First-principles data

According to RPBE//r2SCAN+rVV10, the etch step (*Si)2(*SiH)SiBr + HCl(g) → (*Si)2SiBrCl + *SiH2 (HCl breaking the Si-Si dimer bond) on Si(100)-(2×1), with one H on each dimer atom (1.18 nm² cell) (remark: not checked against measurements) has an E(product) − E(separated reactants) of 0.18 eV.